DFT results

At the r²SCAN+SOC level, electron carriers in AlInSrTe4 (P4/nbm, #125) (remark: The undoped crystal's own electrons and holes change the coefficient by 10 μV/K or more up to 10¹⁸ per cm³ at 900 K, and the second set's often at heavier doping and lower temperature too. Those values hang on the gap, and on giving electrons and holes the same relaxation time. r2SCAN usually makes a gap too narrow. HSE06 gives these bands a gap of 1.27 eV) shows a maximum PF/τ at room temperature with a Seebeck coefficient of at least 100 μV/K in magnitude of 2.4 ×10¹⁰ W/(m K² s), a maximum PF/τ at 600 K with a Seebeck coefficient of at least 100 μV/K in magnitude of 11 ×10¹⁰ W/(m K² s) and a maximum PF/τ at 900 K with a Seebeck coefficient of at least 100 μV/K in magnitude of 30 ×10¹⁰ W/(m K² s).